Mg solute at the (10-13)[1-210] symmetrical tilt grain boundary in hcp Ru, solute on the Ru site 2.3 Å away from the interface plane, boundary area of 0.67 nm² per solute atom / r2SCAN meta-GGA (remark: this method missed its lab check) / energy of the segregated solute minus that of the solute on a substitutional site in bulk Ru -0.31 eV